Simulation summary

PET-MAD-S 1.6 (machine-learned potential) gives chalcopyrite-type ZnSiP₂ a lowest optical phonon at the zone centre (negative if imaginary) of 106.7 cm⁻¹.

Stillinger-Weber (force field) predicts that Cd₂Zn₃S₂Te₃ (space group #160) (external pressure of 0.5 GPa) has a lowest optical phonon at the zone centre (negative if imaginary) of 36.40 cm⁻¹.

r2SCAN predicts that In4PAsSb2 (space group R3m) (at 1 GPa) has a lowest optical phonon at the zone centre (negative if imaginary) of 28.89 cm⁻¹.

r2SCAN gives Ag₂Sc₂S₃Se (space group #5) (biaxial ε∥ = -2%, (001) plane) a lowest optical phonon at the zone centre (negative if imaginary) of 20.85 cm⁻¹, a mean electronic relative permittivity of 6.090 and a long-wavelength refractive index (mean over directions) of 2.468.

r2SCAN gives ordered Si₀.₁₂₅Ge₀.₈₇₅ (space group #115) (external pressure of 4 GPa) a lowest optical phonon at the zone centre (negative if imaginary) of 73.48 cm⁻¹.

r2SCAN predicts that LaGaF6 (space group R-3) (on the lattice of LaRhF6) (remark: doubtful: it relaxed to a cell whose proportions differ from the given one's by over 8%) has a lowest optical phonon at the zone centre (negative if imaginary) of 110.1 cm⁻¹, a mean electronic relative permittivity of 2.194, a long-wavelength refractive index (mean over directions) of 1.481 and a birefringence (extraordinary less ordinary index) of 0.025.

MACE-MPA-0 (machine-learned potential) predicts that LaRhBiO6 (space group P312) has a lowest optical phonon at the zone centre (negative if imaginary) of 97.41 cm⁻¹.

rigid-ion Morse (force field) predicts that rutile SnO₂ (space group #136) (+0.8% uniaxial deformation along [110]) has a lowest optical phonon at the zone centre (negative if imaginary) of 171.1 cm⁻¹.

PET-OMat-S (machine-learned potential) gives NaIrS2 (space group R3m) a lowest optical phonon at the zone centre (negative if imaginary) of 99.88 cm⁻¹.

PBEsol gives SrCaZn₂Sn₂ (space group #156) a lowest optical phonon at the zone centre (negative if imaginary) of 68.61 cm⁻¹.

HSE06 gives delafossite CuInO₂ (sheared by +2.4% between the [11-20] and [1-100] axes) a lowest optical phonon at the zone centre (negative if imaginary) of 125.5 cm⁻¹.

PBEsol+D4 predicts that RbIBr2 (space group R-3m) (on the lattice of CsIBr2) has a lowest optical phonon at the zone centre (negative if imaginary) of 36.07 cm⁻¹, a mean electronic relative permittivity of 3.920, a long-wavelength refractive index (mean over directions) of 1.980 and a birefringence (extraordinary less ordinary index) of 0.640.